Simulation summary

Formula	System	Method	Remark	Result
antipolar Pbca ZrO₂ (001) slab in vacuum (6 cation layers)	indices for (a, b, c) = (10.1, 5.3, 5.1) Å, 2 H₂O(ads) per 53 Å² on each side	one-shot HSE06 on r2SCAN+rVV10 orbitals and geometries	the same calculation in r2SCAN+rVV10 missed its lab check	surface energy (mean of both faces, relative to the crystal and free H2O at 0 K) 0.4 J/m^2; ΔE per adsorbed H₂O with respect to the clean film (negative when adsorption is favored) -2.056 eV
freestanding HfO₂ membrane with (110) faces and 6 cation layers, derived from the tetragonal P42/nmc polymorph	indices for (a, b, c) = (3.6, 3.6, 5.2) Å, 1 H₂O(ads) per 26 Å² on each side	PBEsol on r2SCAN+rVV10 geometries	the same calculation in r2SCAN+rVV10 missed its lab check; it may have no barrier to the lower form; only metastable	surface energy (mean of both faces, relative to the crystal and free H2O at 0 K) 0.7 J/m^2
slab model of the orthorhombic Pca21 Hf₀.₅Zr₀.₅O₂ (010) surface (free-standing, 2 cation layers)	both faces modified, each with 2 × (2 F replacing one O) per 27 Å² cell, Hf and Zr occupying alternate planes, polar along c	one-shot HSE06 on r2SCAN+rVV10 orbitals and geometries	not checked against measurements; it may have no barrier to the lower form; only metastable	surface energy (mean of both faces, relative to the crystal and free HF and H2O at 0 K) -0.9 J/m^2; energy measured from bulk monoclinic (P21/c) and reservoirs of free HF and H₂O at 0 K -668.5 meV per cation